{"formula": "Y₃RhGa₃Sn₂", "case": "(101̄0) surface slab, film thickness ~12 Å, plane indexed on the ordered lattice, Si replacing the outermost Sn atoms", "xc": "HSE12s", "vacuum work function [eV]": 3.15}
{"formula": "V₆Pd₃Ni₂Ag", "sg": "#12", "xc": "HSE", "density of electronic states g(E) within roughly 0.4 eV on either side of the Fermi level [states/eV per atom]": 0.609, "mixing energy relative to V₂PdAg and V₂PdNi in the P4/mmm structure [meV/atom]": 15.27}
{"formula": "Cu₂HgSnSe₂Te₂", "sg": "#42", "xc": "r²SCAN", "density of electronic states g(E) within roughly 0.4 eV on either side of the Fermi level [states/eV per atom]": 0.165}
{"formula": "Y₂Ni₂Sn", "sg": "#71", "case": "(010) surface, 5.6 Å slab", "xc": "LDA", "vacuum work function [eV]": 4.02}